{"formula": "WMoSi4", "sg": "Cmmm", "case": "(010) surface, 3.9 Å film", "xc": "RPBE", "remark": "doubtful: it includes the strain energy of another functional's geometry", "γ_surf [J/m^2]": 2.22}
{"formula": "TiTaSiGe (0 1 0) surface", "sg": "Cm, #8", "case": "3.6-Å-thick slab", "xc": "GGA-PBEsol", "remark": "doubtful: it includes the strain energy of another functional's geometry", "γ_surf [J/m^2]": 2.06}
{"formula": "wurtzite ZnSe", "sg": "P63mc", "case": "(10-10) surface, 13.8 Å film", "experiment": "ZnSe (F-43m): surface energy 0.6 J/m² ((110) face, fracture energy, fracture experiments)", "xc": "PBEsol+D3(BJ)", "remark": "doubtful: it includes the strain energy of another functional's geometry", "γ_surf [J/m^2]": 0.62}
{"formula": "Al2CO (11-20) surface", "sg": "P-6m2, #187", "case": "6.9-Å-thick slab", "xc": "DFT-LDA", "γ_surf [J/m^2]": 1.43}
{"formula": "C49 TiSi2 (0 0 1) surface", "sg": "Cmcm, #63", "case": "5.3-Å-thick slab", "xc": "GGA-PBE", "γ_surf [J/m^2]": 1.76}
{"formula": "rock-salt PbTe", "sg": "Fm-3m", "case": "(001) surface, 9.7 Å film", "xc": "PET-OMat-S (machine-learned potential)", "γ_surf [J/m^2]": 0.17}
{"formula": "ThCoSi3 (1 0 0) surface", "sg": "I4mm, #107", "case": "12.4-Å-thick slab", "xc": "GGA-PBEsol", "γ_surf [J/m^2]": 1.59}
{"formula": "Cu2Sb-type MnAlGe", "sg": "P4/nmm", "case": "(100) surface, 3.9 Å film", "xc": "GGA-PBEsol", "γ_surf [J/m^2]": 1.62}
{"formula": "β1-Ni3Si (1 1 1) surface", "case": "4.0-Å-thick slab", "xc": "PET-OMat-S (machine-learned potential)", "γ_surf [J/m^2]": 1.83}
{"formula": "AuCuIn (0 0 1) surface", "sg": "Cmcm, #63", "case": "11.3-Å-thick slab", "xc": "PBE+D3(BJ)", "remark": "doubtful: it includes the strain energy of another functional's geometry", "γ_surf [J/m^2]": 1.32}
{"formula": "AlSb (1 0 0) surface", "sg": "Cmcm, #63", "case": "8.2-Å-thick slab", "xc": "PET-OMat-S (machine-learned potential)", "γ_surf [J/m^2]": 0.43}
{"formula": "SnSiO4 (0 1 0) surface", "sg": "Cmmm, #65", "case": "6.4-Å-thick slab", "xc": "MACE-MPA-0+D3(BJ) (machine-learned potential)", "γ_surf [J/m^2]": 1.31}
{"formula": "Au (1 1 1) surface", "sg": "Fm-3m, #225", "case": "14.4-Å-thick slab", "experiment": "Au (fcc, Fm-3m): mean surface energy 1.4 J/m² (solid surface tension)", "xc": "r²SCAN", "remark": "doubtful: it includes the strain energy of another functional's geometry", "γ_surf [J/m^2]": 0.91}
{"formula": "NiCu (1 1 0) surface", "sg": "Pm-3m, #221", "case": "9.8-Å-thick slab", "xc": "GGA-PBEsol", "γ_surf [J/m^2]": 2.10}
{"formula": "BaCaZr2O6 (1 0 0) surface", "sg": "Imm2, #44", "case": "11.7-Å-thick slab", "xc": "AM05", "remark": "doubtful: it includes the strain energy of another functional's geometry", "γ_surf [J/m^2]": 1.06}
{"formula": "ScCu3In2O6 (0 1 0) surface", "sg": "C2/m, #12", "case": "4.9-Å-thick slab", "xc": "SevenNet-0 (machine-learned potential)", "γ_surf [J/m^2]": 0.78}
{"formula": "NiZnAl2 (1 0 0) surface", "sg": "P21/m, #11", "case": "12.4-Å-thick slab", "xc": "MACE-MPA-0 (machine-learned potential)", "γ_surf [J/m^2]": 1.12}
{"formula": "orthorhombic PtSi (1 0 0) surface", "case": "8.4-Å-thick slab", "xc": "GGA-PBEsol", "γ_surf [J/m^2]": 1.77}
{"formula": "TaNb (1 1 0) surface", "sg": "Pm-3m, #221", "case": "11.6-Å-thick slab", "xc": "GGA-PBEsol", "γ_surf [J/m^2]": 2.45}
{"formula": "W2MoSi6 (1 0 0) surface", "sg": "C2/m, #12", "case": "11.8-Å-thick slab", "xc": "GGA-PBEsol", "remark": "doubtful: it includes the strain energy of another functional's geometry", "γ_surf [J/m^2]": 2.79}
{"formula": "Nb2MoN3 (1 0 0) surface", "sg": "Cmcm, #63", "case": "4.4-Å-thick slab", "xc": "r²SCAN+D3(BJ)-ATM", "remark": "doubtful: it includes the strain energy of another functional's geometry", "γ_surf [J/m^2]": 3.04}
{"formula": "YCo2Ge2 (1 0 0) surface", "sg": "I4/mmm, #139", "case": "5.9-Å-thick slab", "xc": "GGA-PBEsol", "γ_surf [J/m^2]": 2.06}
{"formula": "Cd2SeTe", "sg": "R3m", "case": "(11-20) surface, 4.5 Å film", "xc": "PET-OMat-S (machine-learned potential)", "γ_surf [J/m^2]": 0.17}
{"formula": "IrCuAl3 (11-20) surface", "sg": "P3m1, #156", "case": "4.2-Å-thick slab", "xc": "SevenNet-l3i5 (machine-learned potential)", "γ_surf [J/m^2]": 1.43}